PBEsol run on KRbSn₂O₃ (space group R3̄m) finished: Debye temperature from elastic wave velocities = 257.5 K
SevenNet-0+D3(BJ) (machine-learned potential) run on In2AlN2P (space group Cm) finished: Debye temperature from elastic wave velocities = 305.4 K
GFN1-xTB (tight binding) run on CoIrNi₂Si₄ (space group P2₁/m) (remark: doubtful: it relaxed to a cell whose proportions differ from the given one's by over 8%) finished: Debye temperature from elastic wave velocities = 369.2 K
PET-OMAD-S (machine-learned potential) run on ordered Si₂.₅Ge₀.₅C (space group P4̄2m) finished: Debye temperature from elastic wave velocities = 611.7 K
PBEsol run on ZrSnGe₂O₈ (space group P1̄) finished: Debye temperature from elastic wave velocities = 660.1 K
MACE-MPA-0 (machine-learned potential) run on Sc2Al3In3O12 (space group R3) finished: Debye temperature from elastic wave velocities = 586.9 K
PBEsol run on In₆As₃SbP₂ (space group P31m) (remark: doubtful) finished: Debye temperature from elastic wave velocities = 227.2 K
LDA run on SnPb₂GeSe₄ (space group P4/mmm) finished: Debye temperature from elastic wave velocities = 244.8 K
PBEsol run on Al3BiO6 (space group R3) finished: Debye temperature from elastic wave velocities = 598.0 K
SevenNet-l3i5 (machine-learned potential) run on CsKS₃ (space group Cmc2₁) finished: Debye temperature from elastic wave velocities = 146.4 K
PBE run on ScAlO₃ (space group R3c) finished: Debye temperature from elastic wave velocities = 764.6 K
MACE-MPA-0 (machine-learned potential) run on HfZrSiGeO₈ (space group I4̄m2) finished: Debye temperature from elastic wave velocities = 555.3 K
r2SCAN+rVV10 run on CuAgIn2Se4 (space group I-4) finished: Debye temperature from elastic wave velocities = 195.3 K
PBE run on zinc-blende Sn₀.₅Si₀.₅ finished: Debye temperature from elastic wave velocities = 317.9 K
PBE run on ordered In₀.₂₅Ga₀.₇₅Sb (space group P4̄3m) (remark: doubtful: the k-mesh, or the interpolation on it, may be too coarse) finished: Debye temperature from elastic wave velocities = 190.5 K
MACE-MPA-0 (machine-learned potential) run on CsKH₆SnO₆ (space group R3) finished: Debye temperature from elastic wave velocities = 203.4 K